Within r²SCAN+rVV10, Ti(NMe2)4 adsorbed on 4H-SiC(0001), with one H on each top Si atom (coverage 1.02 per nm², intact) is found to have a closest nonbonded H···H contact between adsorbate and surface of 2.31 Å, a largest change in d(Ti–N) from the free to the adsorbed molecule of -0.013 Å and a largest change in d(C–H) from the free to the adsorbed molecule of 0.012 Å.
Within r²SCAN+rVV10, pyrrole adsorbed on β-Si3N4(0001) with 6.0 F and 6.0 NH per nm² (coverage 0.67 per nm², intact) is found to have a closest nonbonded H···H contact between adsorbate and surface of 2.10 Å.
HfCp(NMe2)3 adsorbed on Si(111), with one CH3 on each top Si atom (coverage 0.87 per nm², intact) was studied in r²SCAN+rVV10, where its closest nonbonded H···H contact between adsorbate and surface equals 2.22 Å, its largest change in d(Hf–C) from the free to the adsorbed molecule equals -0.070 Å, its largest change in d(Hf–N) from the free to the adsorbed molecule equals 0.028 Å and its largest change in d(C–N) from the free to the adsorbed molecule equals -0.011 Å.
GeEt4 adsorbed on α-cristobalite SiO2(101) with 4.9 single silanols per nm² (coverage 0.61 per nm², intact) was studied in r²SCAN+rVV10, where its closest nonbonded H···H contact between adsorbate and surface equals 1.97 Å.
(benzene)(1,3-cyclohexadiene)ruthenium adsorbed on diamond(100)-(2×1), with one H on each dimer atom (coverage 0.99 per nm², intact) was studied in r²SCAN+rVV10, where its closest nonbonded H···H contact between adsorbate and surface equals 2.12 Å and its largest change in d(Ru–C) from the free to the adsorbed molecule equals 0.014 Å.
Within r²SCAN+rVV10, TiN(111) with 1 ML NH on the next N sites and adsorbed C2H6 (coverage 1.08 per nm², intact) (remark: an idealized termination) is found to have a closest nonbonded H···H contact between adsorbate and surface of 2.18 Å, a largest change in d(C–H) from the free to the adsorbed molecule of 0.002 Å and a largest Δd(C-C) on adsorption of 0.001 Å.